{"formula": "Re impurity at the Σ5 (210)[001] symmetric tilt grain boundary in face-centered cubic Cu", "case": "1 solute atom per 0.86 nm²", "xc": "r2SCAN", "remark": "this method missed its lab check", "solute segregation energy to the lowest-energy site from a substitutional site in bulk Cu (negative if bound) [eV]": -0.15}